DFT results

Zn2GaAl3O8 [R-3m, #166]
functional: PBEsol
remark: doubtful
orientationally averaged effective hole mass (harmonic average): 0.821 m_e

TiNiP2S6 [C2, #5]
functional: vdW-DF-cx
remark: doubtful: the gap is so narrow that the bands may be inverted
orientationally averaged effective hole mass (harmonic average): 0.770 m_e

RbCuTiN2 [P-4m2, #115]
functional: PBEsol
orientationally averaged effective hole mass (harmonic average): 1.392 m_e

PbSiO3 [Pm-3m, #221], +0.8% isotropic strain within the (111) plane
functional: PBE+SOC
orientationally averaged effective hole mass (harmonic average): 0.490 m_e

Lu2ScAlO6 [P4/mmm, #123]
functional: PBE
orientationally averaged effective hole mass (harmonic average): 0.826 m_e

SnSiO4 [F-43m, #216]
functional: revPBE
remark: doubtful
orientationally averaged effective hole mass (harmonic average): 2.221 m_e

SnGe3Si2N8 [Pm, #6], uniaxial ε_[100] = +2.4%, ε⊥ = 0
functional: mBJ
remark: doubtful
orientationally averaged effective hole mass (harmonic average): 2.012 m_e

GeSi3 [Cm], +2% uniaxial strain along [001]
functional: RPBE
orientationally averaged effective hole mass (harmonic average): 0.259 m_e